Calculated properties

Calculations on YGa2Si (P4/mmm) with r2SCAN yield a mean atoms-in-molecules (AIM) basin volume for Y of 14.7 Å^3, a mean atoms-in-molecules (AIM) basin volume for Ga of 19.2 Å^3 and a mean atoms-in-molecules (AIM) basin volume for Si of 22.1 Å^3.

Calculations on ordered AuBr0.25Cl0.75 (Cmm2) with r²SCAN+rVV10 yield a mean atoms-in-molecules (AIM) basin volume for Au of 23.1 Å^3, a mean atoms-in-molecules (AIM) basin volume for Br of 30.5 Å^3 and a mean atoms-in-molecules (AIM) basin volume for Cl of 25.7 Å^3.